Calculations on an O vacancy near the interface of amorphous HfO2 on monolayer MoS2 (6.1 Å into the amorphous HfO2 from interface 1, total charge +2, reaction: H in the O vacancy + H on a nearby anion → the vacancy + H2) with HISS + transition-state theory with a kT/h prefactor (remark: one path at one site in one model; the reactants have a lower arrangement; not checked against measurements) yield a log10 of the forward rate constant (s⁻¹) from the ZPE-corrected barrier at 125 °C of 8.0 and a log10 of the forward rate constant (s⁻¹) from the ZPE-corrected barrier at 400 °C of 10.3. With r2SCAN+rVV10//rev-vdW-DF2, we obtain for cleavage of SiCl4* into SiCl3* and Cl* on CsCl-structured RuSi(110) with Ru/Si termination and 12.3 preadsorbed F per nm² (0.97 nm² cell) (remark: the same calculation in rev-vdW-DF2 missed its lab check on clean surfaces' barriers; the layer has a lower arrangement that the search missed; the surface itself rearranges; counts from the reactant's rearranged layer; the top may be too high, as its layer is in a higher form than the reactant's; may include a further rebuilding of the surface; only an estimate, as no saddle converged; DFT didn't follow the whole path) a transition-state energy referenced to the vapor-phase reactant of 2.60 eV. Calculations on the reaction O-WF3(OH)2* + H2O → O-WF2(OH)3* + HF (co-reactant's ligand exchange; following O-H* + WF6 → O-WF5* + HF and then O-WF5* + H2O → O-WF4(OH)* + HF and then O-WF4(OH)* + H2O → O-WF3(OH)2* + HF; the grafted W is bonded to one O of the surface) on SiO2(101) (α-cristobalite, 4.9 single silanols/nm²) (1.63 nm² cell) with r2SCAN+rVV10 yield a TS bond length of the new H-F bond of 1.40 Å, a TS bond length of the new W-O bond of 2.19 Å, a TS bond length of the scissile O-H bond of 1.03 Å and a TS bond length of the scissile W-F bond of 2.77 Å. Calculations on the nitrogen–gallium complex (N_O–Ga_Zr) in monoclinic zirconium(IV) oxide (charge +3, spin 1/2, on the O site with 3 Zr at a mean 2.09 Å, about C1 symmetry) with DD-PBE0 on HSE06 geometries yield a summed spin population Σρ(Ga) of 0.02 electrons, a summed spin population Σρ(N) of 0.53 electrons, a summed spin population Σρ(O) of 0.42 electrons and a summed spin population Σρ(Zr) of 0.04 electrons.